Task: estimate the r²SCAN+U result for YCu3AlTc3O12 (R-3, No. 148).
Answer: volume per atom 10.2 Å^3/atom

Task: estimate the r2SCAN meta-GGA result for Sr2RhSe3F (Pc, No. 7).
Answer: theoretical density 5.36 g/cm^3, energy relative to the most stable decomposition products 84 meV per atom, cohesive energy Ec 4.52 eV atom⁻¹ and density of states at the Fermi level 0.06 per eV per atom

Q: What does r2SCAN meta-GGA give for Be2B2O5 (C2, No. 5)?
A: The E_f is -2.66 eV atom⁻¹.

Q: What does r2SCAN meta-GGA give for PtBe2B2 (Pmmn)?
A: The volume per atom is 8.9 Å^3/atom.